| Crystal | Space group | Case | Method | Result |
|---|---|---|---|---|
| C14 YOs2 | P63/mmc | +3.6% biaxial strain in the (0001) plane | PET-OMAD-S (machine-learned potential) | energy relative to the unstrained structure 32.25 meV/atom; mean biaxial stress (tension positive) 8.224 GPa |
| corundum-type Mg4Ta2O9 | - | (11-20) in-plane biaxial strain of -1% | DFT (PBEsol) | energy relative to the unstrained structure 2.175 meV/atom; mean biaxial stress (tension positive) -3.001 GPa |
| orthorhombic Pd5Ni4 | Immm, #71 | under uniaxial strain of +2% in the [100] direction | MEAM (force field) | energy relative to the unstrained structure 2.616 meV/atom; σ_uniaxial (tensile > 0) 3.022 GPa |
| Chevrel-phase Mo3S4 | - | under uniaxial strain of -0.75% in the [1-100] direction | BEEF-vdW | energy relative to the unstrained structure 0.300 meV/atom; σ_uniaxial (tensile > 0) -0.525 GPa |